| Compound | Space group | Method | Remark | Top optical phonon [cm⁻¹] |
|---|---|---|---|---|
| orthorhombic BNa$_3$O$_3$ | Pnnm, no. 58 | r²SCAN | without LO-TO splitting | 1291 |